First-principles data

formula & system & method & remark & lower bound on the imaginary frequency of the transition state [cm^-1] \\
\hline
bare (111) surface of cubic bixbyite Y$_{2}$O$_{3}$ & etch step *OH + *OH → *O + H2O(g) (H2O forming from OH and a neighbouring OH; once the site has reacted with 2 HBr), A$_{cell}$ = 1.94 nm² & r2SCAN+rVV10 & the saddle may be that of another motion; so low a frequency is only rough & 99 \\
Si(100)-(2×1), with one H on each dimer atom & etch step (*Si)2(*SiH)Si• + IF5(g) → (*Si)2(*SiH)SiF + IF4(g) (the dangling bond taking F from IF5), 1.18 nm² cell & r2SCAN+rVV10 & so low a frequency is only rough & 120 \\
(OH + H)/AlN(10-10) (1 OH per top Al site, 1 H per top N site) & etch step *Al + *OH + HF(g) + HF(g) → *Al-F + HF(g) + H2O(g) (HF turning OH into H2O, with a second HF as the proton's relay), A$_{cell}$ = 0.93 nm² & r2SCAN+rVV10 & the surface is metastable, as it has a lower form; so low a frequency is only rough & 122 \\
hydroxylated α-Al2O3(1-102), with 4.1 terminal OH and 4.1 bridging OH per nm² & etch step *Al + *OH + HF(g) + NH3(g) → *Al-F + H2O(g) + NH3(g) (HF turning OH into H2O, with NH3 as the proton's relay), 1.22 nm² cell & r2SCAN+rVV10 & the saddle covers only a later part of the step & 361 \\
(101) surface of α-cristobalite SiO$_{2}$ with 4.9 Q³ silanols per nm² & reaction O-Al(iBu)2* + NH3 → O-Al(iBu)(NH2)* + isobutane (co-reactant's ligand exchange; following O-H* + Al(iBu)3 → O-Al(iBu)2* + isobutane; the grafted Al is bonded to one O and one OH of the surface), A$_{cell}$ = 1.63 nm² & r2SCAN+rVV10 & - & 946 \\
clean m-HfO$_{2}$(-111) & reaction AlCl3 → AlCl2* + Cl* (dissociative adsorption), A$_{cell}$ = 1.31 nm² & r2SCAN+rVV10 & the saddle covers only a later part of the step; so low a frequency is only rough & 62 \\